First-principles data

Within r2SCAN meta-GGA, Y3ScSn2C [Immm] is found to have a sunlight absorbed by an opaque piece of 54 %, a daylight through a 10 nm film of 27 %, a width of hyperbolic range of 0.00 eV and a mean interband ε2 from 800 to 2500 nm of 18. Ti6AuGa5 [Immm] was studied in r2SCAN meta-GGA, where its volume equals 16 Å³ per atom. ScMg3Ag4 [P4/mmm] was studied in r2SCAN meta-GGA, where its mean Bader charge (Sc) equals 1.56 e, its mean Bader charge (Mg) equals 1.55 e and its mean Bader charge (Ag) equals -1.55 e. Mn(SeO4)2 [C2/m] was studied in r2SCAN+rVV10, where its elastic constant (C44) equals 5.9 GPa, its elastic constant (C55) equals 18.5 GPa, its elastic constant (C66) equals 9.4 GPa, its elastic constant (C15) equals 0.3 GPa, its elastic constant (C25) equals -1.4 GPa and its elastic constant (C35) equals -10.2 GPa. Y2CoIn [P4/mmm] was studied in r2SCAN with spin–orbit coupling, where its spin magnetisation equals 0.12 T. Within r2SCAN+rVV10 shifted to the HSE06 gap, Ba2SrCaTe4 [P2/m] is found to have a calculated onset above band gap of 0.62 eV, an onset of direct absorption at 10 per μm of 3.02 eV, a direct absorption at 589 nm of 0.00 per μm and an efficiency of an ideal solar cell 0.5 μm thick by direct absorption of 5.1 %. Cs2VI5 [Fmm2] was studied in HSE06 hybrid DFT, where its calculated band gap equals 1.9 eV. Within r2SCAN meta-GGA, Sc5GaSb2 [I4/mcm] is found to have a plasma frequency of 2.24 eV, a rms Fermi velocity of 2.73 ×10⁵ m/s, a resistivity times mean free path of 28.9 ×10⁻¹⁶ Ω m², a lowest plasma frequency of 1.56 eV, a highest plasma frequency of 3.20 eV and a resistivity times mean free path along best axis of 15.1 ×10⁻¹⁶ Ω m².